Calculated properties

Compound  Space group  Theory  Average K-site bond length (4 nearest neighbors) [angstrom]
K2HgSiS2Se2  C2  DFT-r2SCAN  3.274